Cu3TaTe4 in P-43m; r2SCAN+rVV10; B0: 38 GPa
A15 Mo3Si in Pm-3n; DFT-PBE; B0: 250 GPa
BaGdAu2Ge2 in P-3m1, #164; DFT (r2SCAN); B0: 70 GPa
NbMo2Si6 in I4/mmm, #139, NSP calculation; DFT (r2SCAN); B0: 205 GPa
AgBi2O2Br3 in I4/mmm, #139; r2SCAN+rVV10; B0: 51 GPa
CdTe in P-3m1; r2SCAN+rVV10; B0: 23 GPa; vs experiment: CdTe (zincblende, F-43m): bulk modulus 42.4 GPa
TiNi2Zn in Fm-3m, #225; DFT (r2SCAN); B0: 179 GPa
HfRu3B in Pm-3m, #221; DFT (r2SCAN); B0: 260 GPa